When tetragonal inverse spinel zinc germanate is calculated with evGW0, the calculated energy gap is 4.63 eV. Experimentally, Zn2GeO4 (R-3) has a band gap of 4.68 eV. We ran r2SCAN+rVV10 on LaCdAsTe (P-3m1) and found that its calculated energy gap is 0.50 eV. We ran DFT-r2SCAN on rocksalt magnesium sulfide and found that its calculated energy gap is 3.45 eV. We ran r2SCAN+rVV10 on Y2Th4SnSe12 (P-31m) and found that its calculated energy gap is 1.78 eV. When FeCuGa2 (Fm-3m) is calculated with DFT-r2SCAN, the calculated energy gap is 0.00 eV. When Zn2V3O8 (R-3m) is calculated with r2SCAN+U, the calculated energy gap is 1.13 eV. When RhTi4Te10 (C2/m) is calculated with r2SCAN+rVV10, the calculated energy gap is 0.00 eV. We ran r2SCAN0 on SrO2 (C2/c) and found that its calculated energy gap is 6.50 eV.